DFT results

Formula, System, Functional, Remark, Mean static dielectric constant at fixed strain, "Static ε^S_33 in the film frame, with the fourfold axis in the film plane", Smallest principal component of the clamped static dielectric tensor, Intermediate principal value of the clamped static dielectric tensor, Maximum principal value of the clamped static dielectric tensor (constant strain)
t-HfO2:Y (P42/nmc) with 6.25% Y on the cation sublattice and 1.56% charge-compensating V_O on the O sublattice, "coherent with the (001) plane of the polar phase at +1% biaxial strain, in its own most stable orientation, one SQS supercell (Hf30Y2O63)", r²SCAN+rVV10, "this method missed its lab check; the tetragonal cell is distorted, and is tetragonal only on average", 30.3, 30.3, 17.1, 28.0, 45.9